Calculated properties

Task: estimate the r²SCAN+U result for trigonal Rh<sub>2</sub>CoSrO<sub>6</sub> in P312, No. 149.
Answer: volume 13.4 Å³ per atom

Task: estimate the DFT-r2SCAN result for UAlSi in P6/mmm.
Answer: volume 20.4 Å³ per atom

Q: What does DFT-r2SCAN give for trigonal Ni<sub>4</sub>CoLaH<sub>6</sub> in P3m1, No. 156?
A: The largest atomic moment is 1.42 μB, the magnetisation is 0.00 T and the size of the spin polarisation at Fermi level is 0.0 %.

Task: estimate the PBE against the same mixture result for hexagonal NaC<sub>6</sub> in P6<sub>3</sub>/mmc, No. 194 (compare: mixture).
Answer: energy in PBE above the mixture of its competing phases 37 meV per atom

Task: estimate the DFT-r2SCAN result for hexagonal In<sub>9</sub>Ir<sub>2</sub>Ca in P6/mmm, No. 191.
Answer: density 8.38 g/cm³, cohesive energy 3.45 eV/atom and states at Fermi level 0.29 per eV per atom

Task: estimate the r²SCAN+U result for triclinic TcNiCs<sub>2</sub>O<sub>6</sub> in P-1, No. 2.
Answer: energy of formation -1.64 eV per atom

Task: estimate the r²SCAN+rVV10 result for tetragonal AgNdSb<sub>2</sub> in P4/nmm, No. 129 (remark: 4f moments left out).
Answer: net moment 0.00 μB per atom

Q: What does r²SCAN+rVV10 give for tetragonal OsTiP in P4/nmm, No. 129?
A: The calculated band gap is 0.00 eV.
Experimentally, OsTiP (C22 (Fe2P type), P-62m) has a band gap of 0 eV (a metal, no gap).

Task: estimate the DFT-r2SCAN result for tetragonal In<sub>8</sub>RhLa<sub>2</sub> in P4/mmm, No. 123 (nonmagnetic calculation).
Answer: calculated band gap 0.00 eV

Task: estimate the r²SCAN+rVV10 result for orthorhombic AuKS in Cmcm, No. 63.
Answer: energy of formation -0.84 eV per atom

Q: What does DFT-r2SCAN give for orthorhombic RhNiCr in Cmmm, No. 65?
A: The volume is 12.5 Å³ per atom.

Q: What does DFT-r2SCAN give for orthorhombic Cr<sub>2</sub>MoC<sub>2</sub> in Cmcm, No. 63?
A: The volume is 10.3 Å³ per atom.

Task: estimate the r²SCAN+U result for rhombohedral WVFeO<sub>7</sub> in R3, No. 146.
Answer: density 3.80 g/cm³ and energy above competing phases 40 meV/atom

Q: What does DFT-HSE06 give for monoclinic ordered Cs<sub>0.75</sub>Li<sub>0.25</sub>Sn in P2<sub>1</sub>, No. 4?
A: The calculated band gap is 1.49 eV.

Q: What does r²SCAN+D4 give for rhombohedral P<sub>8</sub>S<sub>19</sub> in R3, No. 146?
A: The density is 1.77 g/cm³ and the energy above competing phases is 177 meV/atom.

Task: estimate the r²SCAN+U result for orthorhombic Pd<sub>2</sub>MnF<sub>6</sub> in Pbca, No. 61.
Answer: calculated band gap 1.16 eV

Q: What does r²SCAN+rVV10 give for CoCaSi<sub>2</sub>O<sub>6</sub> pyroxene?
A: The calculated band gap is 1.61 eV.

Task: estimate the r²SCANh result for triclinic Co<sub>2</sub>F<sub>7</sub> in P1, No. 1.
Answer: largest atomic moment 2.95 μB, magnetisation 0.00 T and lead of parallel spins over the best other order 0.0 meV per magnetic atom

Task: estimate the DFT-r2SCAN result for Nb5CoAuGa in Fmmm.
Answer: net moment 0.00 μB per atom

Task: estimate the DFT-r2SCAN result for monoclinic CoZnNa<sub>2</sub>O<sub>4</sub> in Pc, No. 7.
Answer: energy of formation -1.48 eV per atom

Task: estimate the r²SCAN+rVV10 result for trigonal KGe<sub>2</sub>Te<sub>2</sub> in P-3m1, No. 164.
Answer: density 4.46 g/cm³, energy above competing phases 239 meV/atom, cohesive energy 3.03 eV/atom and states at Fermi level 0.51 per eV per atom

Q: What does DFT-HSE06 give for rhombohedral lithium metatantalate in R-3c, No. 167?
A: The net moment is 0.00 μB per atom.

Task: estimate the PBEsol+DMFT at 600 K, paramagnetic result for orthorhombic Ge<sub>3</sub>VO<sub>8</sub> in Cmmm, No. 65 (double counting: following, kelvin: 600).
Answer: gap of the paramagnet by DMFT 0.6 eV, paramagnet's largest lasting local moment along one axis by DMFT 1.0 μB and largest instantaneous local moment along one axis by DMFT 1.54 μB

Q: What does r²SCAN+rVV10 give for hexagonal PbHgEu in P6<sub>3</sub>mc, No. 186 (remark: the magnetic order is undecided)?
A: The largest atomic moment is 6.91 μB, the magnetisation is 0.00 T, the size of the spin polarisation at Fermi level is 0.0 % and the lead of parallel spins over the best other order is -1 meV per magnetic atom.

Q: What does r²SCAN0 give for RaBa2Cl6 in Immm?
A: The volume is 33.6 Å³ per atom.

Task: estimate the r²SCAN+U+rVV10 result for monoclinic MoICl<sub>6</sub> in C2/m, No. 12.
Answer: net moment 0.00 μB per atom

Q: What does DFT-HSE06 give for tetragonal CePoO<sub>4</sub> in P4/mmm, No. 123?
A: The calculated band gap is 2.25 eV.

Task: estimate the r²SCAN+rVV10 result for rhombohedral HgRb<sub>4</sub>As<sub>2</sub> in R-3m, No. 166.
Answer: density 3.95 g/cm³ and cohesive energy 1.99 eV/atom

Task: estimate the DFT-r2SCAN result for orthorhombic NaGeAsO<sub>5</sub> in Pbam, No. 55.
Answer: density 4.96 g/cm³, energy above competing phases 103 meV/atom and cohesive energy 4.36 eV/atom

Task: estimate the DFT-r2SCAN result for Sn3Ir2Te3 in R-3.
Answer: energy of formation -0.41 eV per atom

Q: What does DFT-HSE06 give for orthorhombic lithium iron dioxide in Pnnm, No. 58?
A: The calculated band gap is 2.61 eV.

Q: What does PBEsol+DMFT at 600 K give for monoclinic MnAgO<sub>2</sub> in C2/m, No. 12 (double counting: following, kelvin: 600)?
A: The magnetic ions' share of the states at the poorer edge of the gap by DMFT, taken as 0 if there is no gap or a wide band sets it is 38 %.